First-principles data

SnGe6S3Te4 (Cm), I(S) (next to 3 Ge), 1 in 6 / DFT (LDA) / substitution energy 0.60 eV
Al6Cu3Ru (P3m1), Fe(Al) (site 3 of 6), 1 in 24 / r2SCAN+rVV10 (remark: doubtful: it includes the strain energy of another functional's geometry) / substitution energy 1.56 eV
WBaO4 (P2_1/m), N(O) (site 2 of 3), 1 in 16 / DFT-HSE06 (remark: doubtful: it includes the strain energy of another functional's geometry) / substitution energy 4.87 eV
Au6La5Sr (C2/m), Ag(Au) (next to 6 Au, 6 La and 2 Sr), 1 in 18 / DFT-HSE06 / substitution energy 1.02 eV
Cu3Au-type Ir3Ti, Mo(Ti), 1 in 8 / r2SCAN+SOC / substitution energy 1.37 eV
Ti2MoCu (P4/mmm), Mn substituting for Ti, 1 in 16 / DFT-PBEsol / substitution energy 0.77 eV
CdGeO3 perovskite (Pnma), Ga substituting for Ge, 1 in 8 / DFT-PBEsol / substitution energy 0.99 eV
Nb3Te4 (P63/m), Bi substituting for Nb, 1 in 12 / DFT-r2SCAN / substitution energy 2.61 eV
TaHf2S4Se2 (P-1), Sb(Se), 1 in 8 / PET-MAD-S 1.6 (machine-learned potential) (remark: doubtful: it includes the strain energy of another functional's geometry) / substitution energy 2.52 eV
AuNb2C (P6_3/mmc), Ge(C), 1 in 8 / DFT-PBEsol / substitution energy 4.18 eV
Co2ZrBSi (I4mm), C(B), 1 in 5 / r2SCAN+SOC (remark: doubtful: it includes the strain energy of another functional's geometry) / substitution energy 1.33 eV
PbCuLuSe3 (Cmcm), Hf(Lu), 1 in 6 / DFT-r2SCAN / substitution energy 2.01 eV
B2 AlPd (Pm-3m), Hf(Pd), 1 in 16 / SevenNet-0 (machine-learned potential) / substitution energy 1.27 eV
NbTiSc2Ge2 (P-4m2), Ta(Sc), 1 in 8 / WC (remark: doubtful: it includes the strain energy of another functional's geometry) / substitution energy 1.10 eV
ScY3O6 (R-3), vanadium incorporated on the Sc sublattice (site 1 of 2), 1 in 4 / DFT-HSE06 / substitution energy 2.24 eV
ScS (P6_3/mmc), In(Sc), 1 in 16 / r2SCAN+rVV10 / substitution energy 4.37 eV
rhombohedral CuScO2, Ta(Sc), 1 in 7 / DFT-r2SCAN / substitution energy 4.86 eV
RuN2 (Pnnm), Bi substituting for Ru, 1 in 8 / BLYP (remark: doubtful: it includes the strain energy of another functional's geometry) / substitution energy 2.79 eV
Cd3Hg2Zn2S7 (Cm), Bi substituting for Hg (site 1 of 2), 1 in 6 / vdW-DF3-opt2 (remark: doubtful: it includes the strain energy of another functional's geometry) / substitution energy 0.71 eV
SnCu4Ag (F-43m), In(Sn), 1 in 4 / DFT (LDA) (remark: doubtful: it includes the strain energy of another functional's geometry) / substitution energy -0.01 eV
CdHgZn2Te4 (P-4m2), Sb substituting for Hg, 1 in 4 / DFT-r2SCAN / substitution energy 2.19 eV
GaS (R-3m), Cu substituting for Ga, 1 in 14 / r2SCAN+rVV10 / substitution energy 1.66 eV
tetragonal Cs$_{3}$RbBr$_{4}$ (I4/mmm), K at the Rb position, 1 in 5 / DFT-PBEsol / substitution energy 0.10 eV
MoNbZrN3 (P-3m1), Ti(Mo), 1 in 8 / DFT-HSE06 / substitution energy -3.98 eV